Computed values

## a-SiO$_{2}$ terminated by OH at an areal density of 4.1 nm⁻², band of the symmetric C-H stretch of CH2 bonded to C and O (mixed with the symmetric C-H stretch of CH3 bonded to C; one mode per cell) at the reacting site after the step O-H* + SiMe3(OEt) → O-SiMe2(OEt)* + CH4, computational cell 1.5 nm² in area
r²SCAN+rVV10 results
remark: one small patch, and a learned potential made the glass; the product may have lower forms
mean length of the stretching bonds: 1.095 Å
Cartesian force constant between the bond's two atoms (along the bond): 29.1 eV/Å²
share of the named motion in the band: 68 %